Calculated properties

titanium disilicide (TiSi<sub>2</sub>) (space group P3<sub>2</sub>12, No. 153), nickel substitutional on silicon, 1 in every 18 substituted by HSE → density of states within about 0.4 eV of the Fermi level 0.391 states/eV per atom